DFT results

HSE06 on r2SCAN geometries run on amorphous In-Ga-Zn oxide (In:Ga:Zn = 1:4:1), O atom (bonded to 1 In, 2 Ga and 1 Zn; 3.05 Å from the defect) at an O vacancy holding one H (charge +1; as H on metal; the missing O was bonded to 1 In and 3 Ga; nearest metals Ga at 1.9 Å, Ga at 2.1 Å, Ga at 2.5 Å, In at 2.5 Å and Ga at 3.2 Å) (remark: such values missed their lab check; a learned potential made the glass) finished: ¹⁷O C_Q = 2.82 MHz
rev-vdW-DF2 run on solid Pb(C14H24P)2 (C14H24P has SMILES Cc1c(C(C)(C)C)[p-]c(C(C)(C)C)c1C), molecular crystal, space group P21/c, 4 formula units per primitive cell (remark: this method missed its lab check on differences between like compounds; this functional's sublimation energies depend on the pseudopotentials) finished: sublimation energy excluding zero-point and thermal contributions = 156.2 kJ/mol, enthalpy of sublimation at 298 K, estimated as the static sublimation energy minus 2RT = 151.2 kJ/mol, ΔE (crystal → unrelaxed gas-phase molecules) = 164.4 kJ/mol, energy change upon gas-phase geometry optimization of a molecule extracted from the crystal = -8.2 kJ/mol
ωB97M-V/C-PCM//B3LYP-D4 run on aqueous oxidation of the Si-H bond of Si(CH3)3-H (a cluster model of hydrogen-rich SiC or SiCO) by H2O2, 3 further explicit waters, etchant at 1 mol/L, one-step oxidation (remark: this method missed its lab check) finished: Gibbs free energy of the reactant complex relative to the separated reactants at 25 °C = 37.4 kJ/mol, G(product complex) − G(separated reactants) at 25 °C = -420.3 kJ/mol
DFT-r2SCAN run on cubic Nb in Im-3m, N interstitial at the (112) coherent twin boundary, after sliding sideways from the ideal structure finished: Bader charge on N at the most stable fault site = -1.72 e, nearest-neighbor distance of N at the most stable fault site = 1.999 Å, nitrogen Bader net charge away from the fault (bulk-like site) = -1.73 e, dNN(N) far from the fault = 2.012 Å, defect relaxation volume away from the fault, in the bulk-like region = 7.6 Å³
r2SCAN on r2SCAN+rVV10 geometries run on HfO₂(001) (monoclinic, aminated, 3.8 bridging NH₂ + 3.8 bridging OH per nm²), surface Hf atom (bonded to 6 O and N, and to F of the adsorbate; 1.6 Å below the adsorbate-free surface's top heavy atom) beside intact adsorbed MoF6, coverage 0.95 per nm² (remark: the surface is metastable, as it has a lower form; at best metastable, as a reacted form is lower) finished: atoms-in-molecules (AIM) charge on Hf in the ground state = 2.65 e, final-state Bader charge of Hf, including the core-hole charge = 2.79 e
r2SCAN+rVV10 on rev-vdW-DF2 geometries run on bare Au(111), ordered monolayer of the phosphonic acid C11H25O3P (R-PO(OH)2 → RPO3H* + ½ H2, R = undecyl), 3.92 molecules per nm², 2 per cell (remark: this kind of calculation missed its lab check; such changes were mostly too negative; without the herringbone reconstruction) finished: change in work function after coating (Δφ) = -0.46 eV
RPBE//rev-vdW-DF2 run on Ni(CH₂CHCH₂)₂* → Ni(CH₂CHCH₂)(CH₂CCH₂)* + H* on the Si-terminated NiSi₂(111) surface with 5.2 CH₂CHCH₂/nm² preadsorbed, 1.15 nm² cell (remark: the layer has a lower arrangement that the search missed; the surface itself rearranges; the search may have missed a lower arrangement of the layer; it binds differently on the clean surface) finished: TS energy shift, covered minus clean surface, gas-referenced = 4.19 eV
HSE06 on r2SCAN geometries run on Si-doped AlAs (F-43m, 6.25% of As sites substituted, 1.4×10²¹ cm⁻³), periodic array of neutral dopants, at the undoped r2SCAN lattice, no spin-orbit coupling (remark: this method missed its lab check) finished: calculated change in Eg with doping (host-like valence edge to host-like conduction edge) = -0.198 eV
rev-vdW-DF2 run on SiHI2 adsorbed on Ni-terminated δ-Ni2Si(100) (axes b < a < c) precovered with 2.9 PF3 per nm², 1.05 nm² cell (remark: this method missed its lab check on clean surfaces; the layer rearranges into a higher form than its reference, and a lower one may exist) finished: formation energy referenced to gas-phase HI, SiH₄ and H₂ = -3.53 eV
DFT-r2SCAN run on Sn-decorated Σ3(112)/[1-10] STGB in fcc-Ir, substituting for Ir, 5.52 solute atoms per nm² finished: minimum Sn-Ir distance = 2.68 Å, smallest distance between two Sn atoms = 2.72 Å, Bader charge qB of the Sn impurity = 0.93 e, extra boundary-normal displacement of the grains compared with the clean boundary (positive = expansion) = 0.24 Å
r2SCAN+rVV10 run on amorphous organosilicate dielectric (SiCOH) averaging 0.33 methyl groups per silicon atom (simulated as Si₃₀C₁₀O₅₅H₃₀), reaction Si-O + CH3OH → Si-OCH3 + H-O of one molecule with one Si-O bond, at one 1.6 Å bond picked as typical, with the attacked Si bonded to 4 O, and the leaving O to 2 Si at an angle of 147° to the bond (remark: barely checked against measurements; the glass is a bond-switching model; probably about 0.2 eV too low, to judge by coupled cluster on molecules; leaves out any barrier to the bond's final parting) finished: TS energy (relative to the isolated molecule and bare glass) = 1.67 eV, energy barrier relative to the most stable pre-reaction complex at the bond = 2.08 eV
r2SCAN ΔSCF on r2SCAN+rVV10 geometries run on Ru(0001) surface with a 1/4 ML p(2×2) oxygen adlayer in hcp hollow sites, Zn atom (in CH3Zn; bonded to C, and to 3 Ru of the surface) of reacted ZnMe2 (split into CH3Zn (on Ru) and CH3 (on Ru)), coverage 0.99 per nm² (remark: not checked against measurements; other products may be lower) finished: core-level Zn 2p3/2 binding-energy shift (relative to Zn bonded to 2 C in gaseous ZnMe2, after adding the adsorbate-free surface's work function) = -2.40 eV, initial-state part of the Zn 2p3/2 shift (relative to Zn bonded to 2 C in gaseous ZnMe2, after adding the adsorbate-free surface's work function) = 0.75 eV, final-state (screening) part of the Zn 2p3/2 shift (relative to Zn bonded to 2 C in gaseous ZnMe2, after adding the adsorbate-free surface's work function) = -3.15 eV